| crystal | symmetry | case | functional | remark | result |
|---|---|---|---|---|---|
| B-tantala | C2/c | Crᵢ | r²SCAN | - | nearest-neighbor Cr-O distance (charge state +6) 1.66 Å; nearest-neighbor Cr-O distance (charge state +5) 1.68 Å; nearest-neighbor Cr-O distance (charge state +4) 1.77 Å; nearest-neighbor Cr-O distance (charge state +3) 1.93 Å; nearest-neighbor Cr-O distance (charge state +2) 1.96 Å; nearest-neighbor Cr-O distance (charge state +1) 1.96 Å |
| tetragonal zirconium dioxide | - | Crᵢ | r²SCAN | this charge state isn't settled | nearest-neighbor Cr-O distance (charge state +6) 1.71 Å; nearest-neighbor Cr-O distance (charge state +5) 1.79 Å; nearest-neighbor Cr-O distance (charge state +2) 1.94 Å; nearest-neighbor Cr-O distance (charge state +1) 2.01 Å; nearest-neighbor Cr-O distance (charge state 0) 2.02 Å |
| α-Al2O3 | R-3c | interstitial Cr | DD-RSH-CAM | the guest may have taken a host atom's site | nearest-neighbor Cr-O distance (charge state +4) 1.76 Å; nearest-neighbor Cr-O distance (charge state +3) 1.91 Å |
| tetragonal BaTiO3 | P4mm | interstitial Cr | DD-RSH-CAM | the perfect host is probably unstable at 0 K; this charge state isn't settled | nearest-neighbor Cr-O distance (charge state +6) 1.58 Å; nearest-neighbor Cr-O distance (charge state +3) 1.81 Å; nearest-neighbor Cr-O distance (charge state +2) 1.94 Å |
| alpha-stannous oxide | - | Crᵢ | DD-RSH-CAM | - | nearest-neighbor Cr-O distance (charge state +1) 1.95 Å; nearest-neighbor Cr-O distance (charge state 0) 1.96 Å |
| anatase TiO2 | I41/amd | Cr on Ti's site | r²SCAN | this charge state isn't settled | nearest-neighbor Cr-O distance (charge state +3) 1.64 Å; displacement of Cr from the lattice site in charge state +3 0.22 Å |
| bixbyite In2O3 | Ia-3 | interstitial Cr | r²SCAN | this charge state isn't settled | nearest-neighbor Cr-O distance (charge state +4) 1.79 Å; nearest-neighbor Cr-O distance (charge state +3) 1.98 Å |
| α-Ga2O3 | R-3c | Cr on Ga's site | r²SCAN | - | nearest-neighbor Cr-O distance (charge state 0) 1.96 Å; displacement of Cr from the lattice site in charge state 0 0.09 Å |